First-principles data

RPBE//rev-vdW-DF2 predicts that CH3C(C)CH(a) → CH3CCH(a) + C(a), CoAl(110), Al/Co termination (remark: not checked against measurements) has a reaction energy (each species adsorbed separately) of -0.47 eV. r²SCAN+rVV10 predicts that the etch step *Ir + *Br → IrBr(g) (the Ir is an adatom, and takes Br from the terrace) on Ir(111) with a terrace Br density of 1.0 per nm² (1.02 nm² supercell) (remark: not checked against measurements; the open-shell product is less sure) has a reaction energy (to the separated products) of 5.12 eV, a desorption energy of the gaseous product of 5.45 eV and a desorption energy of the gaseous product (from its lowest adsorbed form found) of 5.89 eV. rev-vdW-DF2 predicts that ScCl2* dissociation to ScCl* + Cl* on the Al3Sc(111) surface exposing both Al and Sc (remark: this method puts whole depositions too far uphill) has a reaction energy (each species adsorbed separately) of 0.86 eV. rev-vdW-DF2 gives loss of one H atom from adsorbed CH3C(C)N to the surface, forming CH2C(C)N* and H*, on Al-terminated Al3Ta(110) (remark: not checked against measurements) a reaction energy (each species adsorbed separately) of 0.90 eV.